Simulation summary

conversion of [WOF5(OH)]²⁻ and HF to [WOF6]²⁻ and H2O in the aqueous phase | ωB97M-V/SMD//B3LYP-D4 with 12 explicit outer waters (remark: not checked against measurements, and ωB97M-V/SMD's mean absolute error on binding constants is 1.8 log units) | logarithm of the equilibrium constant (log_10 K) at 25 °C: 3.6 | standard free energy of reaction (ΔG°_r, 25 °C): -20.3 kJ/mol
ordered Hf0.5Zr0.5O2 (Pc), complex formed by a carbon dopant on an oxygen site and interstitial hydrogen (C(O)–H(i)), polar orthorhombic phase, Hf and Zr in alternate (001) planes, charge +3, on the O site with 2 Zr at 2.04 to 2.16 Å and 1 Hf at 2.13 Å, atom: O with 1 C at 1.45 Å, 2 Zr at 2.20 to 2.28 Å and 1 Hf at 2.36 Å, 1.4 Å from the defect | PBEsol ΔSCF on r²SCAN geometries (remark: such values missed their lab check) | O 1s binding energy shift with respect to the corresponding site in the pristine bulk: 2.60 eV | O 1s binding energy minus its site-averaged value in the defect-free lattice: 2.37 eV
amorphous InGaZnO4 quenched at 3 K/ps, O atom (bonded to 1 In and 2 Ga; 2.83 Å from the defect) at interstitial H (charge -1; as H on metal; nearest metals Zn at 1.5 Å, Ga at 2.5 Å, Ga at 2.7 Å, In at 2.9 Å and Ga at 3.0 Å) | LAK on r²SCAN geometries (remark: such values missed their lab check; a learned potential made the glass; usually not the lowest form at this charge; includes a lasting rearrangement of the glass) | oxygen-17 quadrupolar coupling C_Q: 5.88 MHz
hydroxylated α-Al2O3(0001), with 15.3 bridging OH per nm², band of the O-H stretch of hydrogen-bonded OH bonded to two Al (the highest in wavenumber of 3 such; one mode per cell) at the reacting site after the step O-H* + MoF6 → O-MoF5* + HF, 1.4 nm² cell | PBEsol (remark: not checked against measurements; the product may have lower forms; rough, from few k-points) | IR band intensity per simulation cell (sum over both field directions parallel to the surface): 90 km/mol
subsurface interstitial N under the ferromagnetic Co(0001) surface, 2.1 N atoms/nm², most stable site up to 2.15 Å deep | rev-vdW-DF2 | lowest of the three vibrational frequencies of N (host atoms fixed): 501 1/cm | N vibrational frequency (second highest of three modes, frozen lattice): 548 1/cm | frequency ν of the stiffest of the three localized N modes with the host held fixed: 552 1/cm
clean AlN(10-10), surface Al atom (bonded to 4 N, and to Mg of the adsorbate; 0.9 Å below the adsorbate-free surface's top heavy atom) beside intact adsorbed MgCp2, coverage 1.08 per nm² | PBEsol ΔSCF on r²SCAN+rVV10 geometries (remark: its lab check passed, but had no case like this; partly dissociated, with a bond stretched by over 18%; its calibration, in a metal, may not carry over) | BE(Al 2p3/2) relative to E_vac of the surface prior to adsorption (single-line experimental calibration): 77.39 eV
rubidium–hafnium neutral-atom pair in isolation, lowest electronic state found, head-on collision, by centre-of-mass energy | scalar-relativistic MP2 (remark: not checked against measurements; lacks spin-orbit coupling, which matters here) | classical turning point at 1 eV: 2.582 Å | classical turning point at 3 eV: 2.181 Å | classical turning point at 10 eV: 1.808 Å | classical turning point at 30 eV: 1.505 Å | classical turning point at 100 eV: 1.189 Å
tetragonal (P42/nmc) ZrO2, clamped to the polar phase's (011) plane at +1% biaxial strain, in its own lowest orientation | LDA (remark: not checked against measurements) | calculated band gap Eg: 4.06 eV
gas-phase oxidative addition of SiH4 to RhCl(PF3)2 to form RhH(SiH3)Cl(PF3)2 | r²SCAN-D4//ωB97X-D3(BJ) (remark: the same calculation in ωB97M-V missed its lab check on transition metals' reaction enthalpies) | ΔH of reaction at 298 K: -88.0 kJ/mol
MgCl2 (10-14), top Mg atom (originally bonded to 5 Cl) carrying 1 en (en = ethylenediamine), 1.56 nm² cell | r²SCAN+rVV10 | Bader charge of the Mg atom: 1.74 e | Q_Bader(ligands, total): 0.03 e | outward shift of the Mg atom: 0.21 Å | d_min(Mg–surface): 2.40 Å | remaining surface coordination of the Mg atom, ligands excluded: 5
clean (110) surface of molybdenum in comparison with amorphous SiO2 bearing 4.1 OH per square nanometer, initial uptake of HfCl4 with no inhibitor, precursor at 10 Pa | transition-state theory on optB88-vdW//r²SCAN+rVV10 (no better than guessing on published processes) (remark: r2SCAN+rVV10 missed its lab check on sticking probabilities; first steps on ideal surfaces, not a film's selectivity; one patch of a glass that a learned potential made; the slab has a lower form; this approach missed its lab check on selectivity; uptake on Mo(110) may be too high) | log10 of the relative uptake rate on Mo(110) versus SiO2 at 150 °C: 0.0 | log10 of the relative uptake rate on Mo(110) versus SiO2 at 250 °C: 0.0 | log10 of the relative uptake rate on Mo(110) versus SiO2 at 350 °C: 0.1
gaseous SnCl2, name: tin dichloride | ωB97M-V without VV10//ωB97X-D3(BJ) | net dipole moment: 3.19 D
interstitial Bi in OSG (SiCOH) (a quarter of bridging linkages CH2), charge +3, Fermi level at mid-gap, mean over cells' lowest sites | HSE06 on r²SCAN geometries (remark: not checked against measurements; the glass is a bond-switching model) | solution energy relative to a free Bi atom: 6.15 eV
the aqueous cleavage of the Ga-O bond of Ga(OH)F(H2O)-OGa(OH)2(H2O) (a cluster model of Ga2O3) by HCl, 3 further explicit waters, etchant at 1 mol/L, its parts already together, a path on which the metal first binds the new group | ωB97M-V/C-PCM//B3LYP-D4 (remark: this method missed its lab check; the metal has fewer neighbors than in many solids, so may react far more easily than its film; the metal may hold too few waters; ωB97M-V's barriers on metals are below measured ones; forms with a further bridge, which can be much lower, were left out) | Gibbs free energy barrier at 25 °C (largest rise from the reactants or any preceding minimum): 35.8 kJ/mol | lg(k/s⁻¹) per bond from Eyring theory at 25 °C and c(preassociated etchant) = 1 mol/L: 6.5
reaction [In(H2O)6]³⁺ + HPO4²⁻ ⇌ [In(HPO4)(H2O)5]⁺ + H2O in aqueous solution, ligand, in any protonation state: phosphate | DLPNO-CCSD(T)/CBS//B3LYP-D4 plus ωB97M-V/SMD solvation with no outer waters (remark: the same calculation in ωB97M-V/SMD missed its lab check; the method's mean absolute error on like measurements is 9.5 log units) | log10 of the association constant at 25 °C: 22.6
polar dissociation of an isolated Fe(CO)3(NH3) molecule to Fe(CO)3⁻ and NH3⁺ by electron impact | B2GP-PLYP-D3(BJ)//ωB97X-D3(BJ) (remark: not checked against measurements; spin-contaminated; a ground state's spin is unsure) | thermochemical onset at 0 K: 9.42 eV
amorphous indium-zinc oxide (1:3 In:Zn), Zn atom (neighbours O at 1.88, 1.99, 2.03 and 2.08 Å; nearest metal Zn at 2.94 Å; 3.68 Å from the defect) at an O vacancy (charge +2; the missing O was bonded to 4 In; nearest metals In at 2.2 Å, In at 2.5 Å, In at 2.6 Å, In at 2.6 Å and Zn at 2.9 Å) | LAK ΔSCF on r²SCAN geometries (remark: not checked against measurements; a learned potential made the glass; without the cell's charged background, about 0.2 eV higher per unit of positive charge) | Zn 2p binding energy relative to the average for zinc in the defect-free film: 0.06 eV
Cu2O(100) with a bridging OH density of 5.6 nm⁻², as a model of the native oxide on Cu, reaction O-H* + MoO2Br2 → O-MoOBr2(OH)*, 1.43 nm² cell | optB88-vdW//r²SCAN+rVV10 (remark: r2SCAN+rVV10 missed its lab check on barriers) | transition-state energy relative to the separated reactants: -0.02 eV
m-HfO2 (110) slab in vacuum (P21/c, 8 cation layers), at +1.5% biaxial strain, bare | one-shot HSE06 on r²SCAN+rVV10 orbitals and geometries (remark: not checked against measurements; the k-mesh can miss a band edge) | mean IE of the two faces: 6.89 eV | mean electron affinity of the two faces: 1.57 eV | calculated band gap Eg (counting any surface states): 5.32 eV
ZrCp(NMe2)3 adsorbed on a free monolayer of h-BN, coverage 0.74 per nm², intact | HSE06-D3//r²SCAN+rVV10 (remark: not checked against measurements) | E_ads (negative for stable adsorption): -0.74 eV
beta-Ga2O3 (C2/m), C on O's site, charge +4, on the O site with 3 Ga at 1.84 to 1.94 Å, atom: C with 3 O at 1.28 to 1.30 Å, part of the defect | HSE06 ΔSCF on r²SCAN geometries (remark: such values missed their lab check) | C 1s core-level binding energy shift relative to interstitial C in charge state +4: -0.37 eV
BH2 adsorbed on Mo(110) already carrying 7.1 F adatoms per square nanometre, 1.12 nm² cell | r²SCAN+rVV10//rev-vdW-DF2 (remark: the same calculation in rev-vdW-DF2 missed its lab check on clean surfaces; the layer rearranges into a higher form than its reference, and a lower one may exist) | formation energy w.r.t. BH3(g) + H2(g): -2.56 eV | change in adsorption energy relative to the clean surface (positive = weaker binding): 0.09 eV
gas-phase electron-impact dissociative ionization e + RhFCl → RhCl⁺ + F + 2e | B2GP-PLYP-D3(BJ)//ωB97X-D3(BJ) (remark: not checked against measurements) | thermochemical onset at 0 K: 12.94 eV
H_fcc/Ru(0001) at θ_H = 1, N atom (bonded to H, C and N) of intact adsorbed 1,2,4-triazole, coverage 0.99 per nm² | RPBE ΔSCF on r²SCAN+rVV10 geometries (remark: its lab check passed, but had no case like this) | N 1s XPS peak position on a Fermi-referenced binding-energy scale calibrated with one measured line: 401.22 eV